| crystal | space group | case | theory | remark | result | lab value |
|---|---|---|---|---|---|---|
| NiPSe3 | - | freestanding sheet | GGA-PBE | not the ground state | work function 4.89 eV | - |
| RhPd | P4/mmm | (110) surface, 7.7 Å film | GGA-PBEsol | - | surface energy 2.30 J/m² | - |
| ordered MgI1.25Br0.75 | Cm, No. 8 | - | DFT-LDA | - | volume 30.2 Å³ per atom | - |
| argutite (GeO2) | - | (1 1 0) surface, slab thickness = 15.7 Å | GGA-PBEsol | - | ionization potential 7.81 eV | - |
| HfTiSi2 | P21/m | (010) surface, 3.7 Å film | GGA-PBEsol | - | work function 4.19 eV | - |
| WSiC2 | P6_3mc, No. 186 | (11-20) surface, slab thickness = 4.7 Å | GGA-PBE | - | density of states within about 0.2 eV of the Fermi level 0.329 states/eV per atom | - |
| NbGeCSi | P3m1, No. 156 | (11-20) surface, slab thickness = 7.3 Å | r²SCAN | doubtful | density of states within about 0.2 eV of the Fermi level 0.331 states/eV per atom | - |
| Zn2CuNi | P4/mmm, No. 123 | (1 1 0) surface, slab thickness = 7.7 Å | GGA-PBE | - | density of states within about 0.2 eV of the Fermi level 0.409 states/eV per atom | - |
| Zn3GaAl2In3O12 | Cm, No. 8 | - | GGA-PBE | - | volume 11.8 Å³ per atom | - |
| tetrataenite (FeNi) | - | (1 0 1) surface, slab thickness = 10.1 Å | GGA-PBEsol | - | density of states within about 0.2 eV of the Fermi level 0.887 states/eV per atom; spin polarisation near the Fermi level -55.14 %; largest spin moment on one atom 2.733 μB | - |
| NaNCO | R3m | - | DFT-LDA | - | lattice constant a 3.471 Å; lattice constant c 14.96 Å | a = 3.576, c = 15.1 Å |
| PtRbCsI6 | F-43m, No. 216 | - | DFT-LDA | - | volume 36.3 Å³ per atom | - |
| ordered Sn0.5Si0.5O2 | Cmmm, No. 65 | nitrogen-for-oxygen substitution (3-fold site), site fraction 1/16 | SevenNet-l3i5 (machine-learned potential) | - | substitution energy 4.40 eV | - |
| NiPdSi2 | P2_1/m, No. 11 | - | GGA-PBEsol | - | volume 13.2 Å³ per atom | - |
| Ag3ClBr2 | P-3m1, No. 164 | mercury-for-silver substitution (next to 3 Br and 3 Cl), site fraction 1/12 | PBE+D4 | doubtful: it includes the strain energy of another functional's geometry | substitution energy 0.50 eV | - |
| Hf3ZrO8 | P-4m2 | neutral O vacancy (site 2 of 4), 48-atom cell, from the pure elements | DFT-LDA | - | formation energy 6.80 eV | - |
| Fe2CoNi | P4/mmm | (110) surface, 8.2 Å film | GGA-PBE | - | density of states within about 0.2 eV of the Fermi level 0.801 states/eV per atom; largest spin moment on one atom 2.927 μB | - |
| Sn2TiS3Se3 | R3, No. 146 | freestanding sheet, N = 2 layers | HSE | - | theoretical smallest direct gap 1.238 eV | - |
| CuAuSb2 | P-3m1, No. 164 | - | PET-OMAD-S (machine-learned potential) | without LO-TO splitting | highest zone-center phonon frequency 195 cm⁻¹ | - |
| CuIr | P-6m2, No. 187 | neutral iridium monovacancy, 36-atom supercell, Ir-rich conditions | vdW-DF-C09 | doubtful: it includes the strain energy of another functional's geometry | formation energy 2.13 eV | - |
| spinel Fe2MgO4 | - | - | GGA-PBEsol | not the ground state | formation energy -1.64 eV per atom | formation enthalpy -1438 kJ/mol (298 K) |
| TiZn2O4 | P4_322, No. 95 | neutral titanium monovacancy, supercell size: 28 atoms | GGA-PBEsol | - | net spin moment of the cell 3.999 μB; largest spin moment on one atom 0.581 μB | - |
| Sb2STe2 | R3m, No. 160 | - | PBE+D3 | doubtful | mean electron effective mass 0.10 electron masses | - |
| MoZrP2 | P-6m2, No. 187 | - | GGA-PBE | doubtful: it includes the strain energy of another functional's geometry | formation energy -0.95 eV per atom | - |